Calculated properties

ωB97M-V//ωB97X-D3(BJ) gives the gas-phase dissociative ionization e⁻ + SiF2(NCO) → SiF(NCO)⁺ + F + 2 e⁻ (remark: not checked against measurements) a thermochemical reaction threshold ΔE(0 K) of 14.28 eV.
r²SCAN+rVV10 predicts that the short-circuited Rh/BaTiO3/Rh heterostructure (tetragonal P4mm film, all layers (001)-oriented) (16 cation planes thick, ending in TiO2 below and BaO above, fcc Rh strained to fit the film, abrupt single-domain model, polarized toward the top interface, reached by spontaneous reversal from the opposite polarity, planes counted from the interface that the polarization points away from) (remark: not checked against measurements) has a cation ⟨q_Bader⟩ in cation layer 7 of 2.28 e, a cation ⟨q_Bader⟩ in cation layer 8 of 1.56 e, a cation ⟨q_Bader⟩ in cation layer 9 of 2.28 e, a cation ⟨q_Bader⟩ in cation layer 10 of 1.56 e, a cation ⟨q_Bader⟩ in cation layer 11 of 2.28 e and a cation ⟨q_Bader⟩ in cation layer 12 of 1.56 e.
ωB97M-V/SMD//B3LYP-D4 gives the first intermediate in the aqueous cleavage of the Si-F bond of Si(OSiH3)3-F (a cluster model of fluorinated SiO2) by water (helped by NH4⁺) (3 further explicit waters, etchant at 1 mol/L, associative path; at this point: adduct) a WBI(Si–F_leaving) of 0.48, an intrinsic atomic orbital partial charge on the central silicon atom of 1.91 e and an intrinsic atomic orbital (IAO) charge of the departing fluorine of -0.61 e.
r²SCAN+rVV10//rev-vdW-DF2 gives loss of one H atom from adsorbed Co(CH2CHCH2) to the surface, forming Co(CH2CHCH)* and H*, on Si-terminated CoSi2(111) (remark: the same calculation in rev-vdW-DF2 missed its lab check) an activation energy from the adsorbed reactant of 1.18 eV.
rev-vdW-DF2//r²SCAN+rVV10 gives the etch step (*Ge)2(*GeCl)SiCl → the surface without it + SiCl2(g) (SiCl2 leaving, with its neighbour's Cl; Ge in place of three of the site's Si neighbours) on Si(100) 2×1 with both atoms of every dimer bearing one Cl (1.18 nm² cell) (remark: r2SCAN+rVV10 missed its lab check on desorption; for the first to leave a perfect terrace) a reaction energy to the separated products of 3.50 eV and a desorption energy of the volatile product of 0.53 eV.
r²SCAN+rVV10 predicts that a Pca2_1 Hf0.5Zr0.5O2 (001) slab in vacuum (6 cation layers) (polar axis c, Hf and Zr in alternate planes, with 2 × (OH⁻ added on the positive face and H⁺ added on the negative face) per 26 Å² cell, faces named by its polarization as cut) (remark: not checked against measurements) has an energy of the uncleaved crystal above the bulk monoclinic phase (space group P21/c) of 39.3 meV per cation.
r2SCAN gives vacancy-assisted Ni migration in Si2Ti (Fddd, #70) (on Ti's site, paired with a vacancy of Ti, axes a < b < c) a Bader charge of Ni in the lowest-energy configuration of -0.19 e, a local magnetic moment on Ni in the most stable configuration of 0.0 μ_B, a relaxation volume in the lowest-energy state of -9.5 Å3, a minimum Ni-Si distance in the ground state of 2.45 Å and a minimum Ni-Ti distance in the ground state of 3.18 Å.
r2SCAN gives an O atom (bonded to 3 In and 1 Zn; 3.55 Å from the defect) at interstitial H (charge -1; as a hydroxyl; nearest metals In at 2.4 Å, Zn at 2.5 Å, In at 2.5 Å, In at 2.8 Å and In at 2.9 Å) in amorphous multicomponent oxide with In, Ga and Zn cations in a mole ratio of 4:1:1 (remark: such values missed their lab check; a learned potential made the glass; metals trap two of the electrons, and in HSE06 such forms are almost never as stable as charge +1; includes a lasting rearrangement of the glass) a ¹⁷O quadrupolar coupling constant C_Q of 2.53 MHz and a η (EFG) of 0.42.
DD-RSH-CAM predicts that B on the O site in rutile O2Ti (remark: an unsure finite-size correction) has a transition level (+5/+4) above Ev of 3.49 eV and a transition level (+5/+4) below Ec of 0.59 eV.
ωB97X-D3(BJ) gives gaseous HfOCl2⁻ (doublet, anion of: dichlorooxohafnium) a vibrational zero-point energy of 0.115 eV.
r²SCAN molecular dynamics gives a recoiling O atom in MgO (Fm-3m) (bonded to 6 Mg, 184-atom cell at 0 K, kicked about 3° off [211], 33° from pointing at a bonded neighbour, on a line that passes 1.1 Å from the Mg atom 1.8 Å ahead) a maximum PKA displacement at a recoil energy of 11.9 eV of 1.36 Å, a maximum PKA displacement at a recoil energy of 17.2 eV of 1.74 Å, a maximum PKA displacement at a recoil energy of 20.6 eV of 1.93 Å, a maximum PKA displacement at a recoil energy of 24.8 eV of 2.15 Å, a maximum PKA displacement at a recoil energy of 29.7 eV of 2.34 Å and a maximum PKA displacement at a recoil energy of 35.7 eV of 2.51 Å.
rev-vdW-DF2 gives the elementary step CH3CO* + O* → CH2CO* + OH* on Ir(111) (remark: this method missed its lab check; the barrier may be too low, as DFT didn't follow the whole path) an energy barrier measured from the isolated adsorbed reactants of 1.24 eV.
ωB97M-V//ωB97X-D3(BJ) gives gaseous SiH2Cl2 (name: dichlorosilane (DCS)) an energy change of the cation on relaxation from the neutral geometry of -0.35 eV.
r2SCAN predicts that the F dopant at the O site of amorphous In-Zn-O with cation ratio In:Zn = 1:1 (at an O site originally bonded to Zn at 1.96 Å, In at 2.09 Å, In at 2.14 Å, Zn at 2.22 Å, Fermi level at the conduction band minimum, against ½F2 and ½O2) (remark: a learned potential made the glass; not checked against measurements; one site in one model) has a defect formation energy, q = +1 of -1.83 eV.
RPBE + Boltzmann transport gives Au3Zr (Pmmn, #59) (with the a axis shorter than b) (remark: the same calculation in r2SCAN missed its lab check) a phonon-limited electron mean free path at 295 K along the a axis, calculated as ρλ divided by the phonon-limited resistivity of 4.91 nm, an electron mean free path λ along b at 295 K, from the ρλ product and the phonon-limited resistivity of 4.42 nm, a c-axis electron mean free path at 295 K, ρλ/ρph of 4.49 nm, an electron mean free path along [100], weighted by contribution to the current, at 295 K of 5.23 nm, a current-weighted electron MFP along b at 295 K of 4.97 nm and a λe along c (current-weighted, T = 295 K) of 4.90 nm.
ωB97M-V//ωB97X-D3(BJ) predicts that the gas-phase dissociation TiF4(PMe3)⁺ (in loosely held pieces) → TiF4⁺ + PMe3 (remark: not checked against measurements) has a 0 K dissociation energy of 7.08 eV.